First-principles data

When the (010) surface of C26H22Bi2Br6S4 (space group P-1) (ending in H over H, C, H, H, CHS, 2 C (out of C2Br) and C, from the bulk band edges) is calculated with HSE06, the ionisation energy is 5.41 eV.

When a (10-10)-oriented trigonal BaCoO2 surface (space group No. 152) (terminated by a half layer of CoO over Ba, from the bulk band edges) is calculated with HSE06, the ionisation energy is 3.57 eV.

We ran HSE06 on the (01-12) surface of Zr2Ru3Sb2 (space group R3m) (ending in 2 Sb over 2 Ru, from the bulk band edges) and found that its ionisation energy is 4.81 eV.

We ran HSE06 on the (111) face of tetragonal zinc tetracyanonickelate(II) (ZnNi(CN)4) (space group No. 132) (terminated by a half layer of Ni over ZnCN, from the bulk band edges) and found that its ionisation energy is 8.37 eV.

We ran HSE06 on the (100) surface of Li2O (space group Pnma) (ending in Li over Li and 2 O, from the bulk band edges) and found that its ionisation energy is 4.45 eV.

We ran HSE06 on the (10-11) face of hexagonal silver monofluoride (AgF) (space group No. 194) (terminated by a half layer of F over Ag, from the bulk band edges) and found that its ionisation energy is 7.31 eV.

We ran HSE06 on the (110) surface of SrGaAlTe4 (space group P4/nbm) (ending in half a plane of Sr over Te, from the bulk band edges) and found that its ionisation energy is 4.35 eV.

We ran HSE06 on a (001)-oriented tetragonal AgMg2GaS4 surface (space group No. 121) (terminated by a half layer of Mg over 2 S, from the bulk band edges) and found that its ionisation energy is 7.87 eV.

We ran HSE06 on a (10-11)-oriented rhombohedral Cu6Zn3As4S12 surface (space group No. 146) (terminated by AsS over As, from the bulk band edges) and found that its ionisation energy is 6.17 eV.

When a (110)-oriented pyrite-type zinc disulfide surface (terminated by S over Zn2S2, from the bulk band edges) is calculated with r²SCAN, the ionisation energy is 5.47 eV.

We ran r2SCAN+U on the (110) face of cubic strontium iron niobate (Sr2FeNbO6) (space group No. 225) (terminated by a half layer of O over Sr2FeNbO2, from the bulk band edges) and found that its ionisation energy is 6.62 eV.

We ran r²SCAN on the (100) surface of CdZn4Se4S (space group Imm2) (ending in CdZn4Se4S over CdZn4Se4S, from the bulk band edges) and found that its ionisation energy is 6.00 eV.